formula	space group	case	experiment	method	result
monoclinic ordered CuBTe0.5Se1.5	P21, monoclinic	-	-	HSE06	calculated lowest direct bandgap 2.65 eV; bandgap calculated with spin–orbit coupling (SOC) 2.27 eV; theoretical density 5.85 g/cm3; formation energy with respect to competing phases 69 meV atom⁻¹
Na4Al4Si19	I-43m	-	-	r2SCAN	net magnetization 0.00 μB/atom
LiMg2InSb4	Pc	-	-	r2SCANh	calculated Eg 1.06 eV
Nb2CAs MAX phase	P63/mmc, hexagonal	-	-	r2SCAN	formation enthalpy -0.75 eV/atom
orthorhombic Bi3Ir2CoHf3	Imm2, orthorhombic	-	-	r2SCAN	B0 143 GPa
orthorhombic Zn3Ag6Cu2Si2	Cmmm, orthorhombic	-	-	r2SCAN	atomic volume 15.2 Å3/atom
chalcopyrite In0.5Ga0.5P	I-42d, tetragonal	carriers: holes	-	a thermal average over PBEsol's bands (fitted to HSE06's, with spin-orbit coupling)	HSE06 hole conductivity mass m*_cond 0.538 m0
GeSe	C2/m	-	GeSe (Pnma): refractive index = 4.25 (at 589 nm)	an independent-particle absorption spectrum (r2SCAN, shifted to HSE06's gap)	calculated blueshift of the optical absorption onset from the electronic band gap 0.75 eV; birefringence at 589 nm 0.860; 589 nm refractive index 3.54
monoclinic ordered Cu2Cd0.5Zn0.5O4	P2/c, monoclinic	-	-	AMSET without the carriers' screening of phonons (r2SCAN's bands fitted to HSE06's, with spin-orbit coupling)	POP share of the total electron scattering rate at 900 K (pure crystal) 99 %; ratio of the maximum n-type power factor along the best axis to the worst-axis power factor at the same carrier concentration (AMSET, 900 K) 1.2; maximum n-type power factor along the best axis at 900 K (AMSET) 6.6 μW/(cm K²); σ (AMSET, ne = 10¹⁹ cm⁻³, T = 900 K) 4 S/cm; electron drift mobility μ computed using AMSET at a carrier density of 10¹⁹ cm⁻³ and 900 K 2 cm² V⁻¹ s⁻¹
orthorhombic BaB2Se6	Cmce, orthorhombic	temperature: 300, bands: hse06, carriers: holes, doping: 19	-	strained cells' stresses (r2SCAN+rVV10)	longitudinal modulus CL as entered in AMSET 48 GPa
rhombohedral HfLuHO3	R3m, rhombohedral	-	-	r2SCAN	r2SCAN electronic dielectric constant 4.79
tetragonal Ga2CsSbTe2	P-4m2, tetragonal	-	-	r2SCAN+rVV10 with independent particles and HSE06's gap, where absorption reaches 1 per μm	absorption onset (α = 1 μm⁻¹) 1.12 eV
monoclinic trilead diarsenate	P21/c, monoclinic	-	density = 7.8 g/cm³	r2SCAN	theoretical density 7.46 g/cm3; formation energy with respect to competing phases -65 meV atom⁻¹; cohesive energy 4.29 eV/atom
half-Heusler TiNiPb	F-43m	temperature: 300, mass of: Pb, mass: 118.7	-	Boltzmann equation in r2SCAN, with Pb's mass set to 118.7	coherence fraction κC/(κP + κC) at 300 K from r2SCAN BTE calculations with one element's mass modified 1.00 %; r2SCAN BTE 4ph share of heat-carrying phonon scattering at T = 300 K with mass substitution on one element 6.0 %; mean free path above which phonons carry half of the heat at 300 K (Boltzmann transport equation, r²SCAN, altered mass for one element) 70.7 nm; lattice thermal conductivity along the a axis at 300 K from the Boltzmann transport equation in r2SCAN with the atomic mass of one element changed 13.11 W/m·K; r2SCAN lattice thermal conductivity κ_lat in the b direction at 300 K from the Boltzmann transport equation with one element's mass altered 13.11 W/m·K; phonon thermal conductivity in the c direction at 300 K from the BTE with r2SCAN force constants and one element assigned a different mass 13.11 W/m·K
monoclinic AlMgCaLiS4	Pc, monoclinic	-	-	r2SCAN	r2SCAN electronic dielectric constant 3.84
tetragonal Ta9As	P4/nmm, tetragonal	(001) face	-	r2SCAN+rVV10	electron work function 4.81 eV